Calculated properties

bixbyite In2O3 in Ia-3, Mo on In's site, charge +1, spin 1, on the In site with 6 O at a mean 2.19 Å, about C2 symmetry, nucleus: In with 6 O at 2.13 to 2.26 Å, 3.38 Å from the atom with the most spin, mean of 2 alike
functional: DD-PBE0 on HSE06 geometries
quadrupole coupling eQVzz/h of ¹¹⁵In: 114 MHz
net spin on the atom (in its Voronoi cell): 0.009 electrons